Calculated properties

Zn-doped Σ3 (112)[1-10] symmetric tilt grain boundary of fcc Cu, 1.6 solute atoms per nm² by DFT-r2SCAN (remark: this method missed its lab check) → lowest segregation energy E_seg,min with respect to the most stable solute site in bulk Cu (negative if bound) -0.07 eV